{"compound": "bare (-111) surface of monoclinic ZrO2", "system": "surface Zr atom (bonded to 5 O, and to Cl of the adsorbate; 1.0 Å below the adsorbate-free surface's top heavy atom; one of 2 alike) beside the adsorbed product of the step SiCl3* → SiCl2* + Cl* (earlier: Si2Cl6 dissociates at its bond to SiCl3; SiCl3 = trichlorosilyl), surface concentration Γ = 0.75 nm⁻²", "method": "r²SCAN ΔSCF on r²SCAN+rVV10 geometries", "remark": "its lab check passed, but had no case like this; its calibration, in a metal, may not carry over; the product may have lower forms; less sure for a transition metal in a compound", "binding energy Eb of the zirconium 3d5/2 level with respect to the vacuum level of the surface without adsorbates (calibrated to one measured line) [eV]": 187.00}